DFT results

| Compound | System | Functional | Remark | Result |
|---|---|---|---|---|
| gaseous GaCl3(AsH3)⁺ | doublet, in loosely held pieces, cation of: (arsine)trichlorogallium | ωB97X-D3(BJ) | DFT may falsely share the charge between the ion's pieces | minimum interatomic separation between Ga and Cl 2.066 Å; r(Ga-As) 3.715 Å |
| gaseous GaCl3(thf) | thf: tetrahydrofuran | PBE0-D3(BJ) | - | d_min(Ga-Cl), central atom to ligand 2.137 Å; maximum Ga-Cl distance between the central atom and its ligands 2.153 Å; d(Ga-O), centre to ligand 2.003 Å; central Ga atomic charge from intrinsic atomic orbitals 0.81 e; Bader partial charge on the Ga centre 1.71 e |
| gaseous GaCl3(NCMe)⁺ | doublet, cation of: (acetonitrile)trichlorogallium | ωB97X-D3(BJ) | - | length of the shortest bond between central Ga and ligand Cl 2.078 Å; maximum centre-to-ligand Ga–Cl distance 2.217 Å; r(Ga-N) 1.961 Å; smallest chlorine–gallium–chlorine angle 74 deg; max. bond angle Cl-Ga-Cl 127 deg; Cl-Ga-N bond angle (min.) 106 deg |
| gaseous GaCl3(CO)⁺ | doublet, cation of: carbonyltrichlorogallium | ωB97X-D3(BJ) | - | length of the shortest bond between central Ga and ligand Cl 2.065 Å; maximum centre-to-ligand Ga–Cl distance 2.199 Å; r(Ga-C) 2.195 Å; C-Ga-Cl bond angle (min.) 101 deg; widest C–Ga–Cl angle 106 deg; smallest chlorine–gallium–chlorine angle 75 deg |